4H-SiC (P63mc), P on C's site next to Sc on Si's site, 4H polytype, charge +1, spin 1/2, on the quasi-cubic site of C and the quasi-cubic site of Si, about Cs symmetry, nucleus: P with 3 Si at 2.14 to 2.16 Å and 1 Sc at 2.43 Å, part of the defect, 3.32 Å from the atom with the most spin by PBEsol on HSE06 geometries -> local spin population from Voronoi analysis 0.010 electrons
baddeleyite-type HfO₂, Y_Hf-Zr_Hf complex, charge +1, spin 1, about C1 symmetry, nucleus: Zr with 7 O at 2.00 to 2.27 Å, part of the defect, 3.65 Å from the atom with the most spin by r2SCAN on HSE06 geometries -> local spin population from Voronoi analysis -0.002 electrons
Si, substitutional Au atom paired with vanadium in an interstitial position, charge 0, spin 1, about C3v symmetry, nucleus: V with 9 Si at 2.46 to 2.75 Å and 1 Au at 2.58 Å, part of the defect and with the most spin by r2SCAN on HSE06 geometries -> local spin population from Voronoi analysis 2.089 electrons